Simulation summary

HSE06 hybrid DFT predicts that Ag2 C4 K1 N4 Na1 (P2/m) (remark: doubtful: it includes the strain energy of another functional's geometry) has a mixing enthalpy with respect to R-3m NaAgC₂N₂ and R-3m KAgC₂N₂ of 5.274 meV atom⁻¹.